Simulation summary

We ran DFT-LDA on Ga3PAs2 (space group C2/m, No. 12) and found that its electronic density of states near the Fermi level (within about 0.4 eV) is 0.483 states/eV per atom.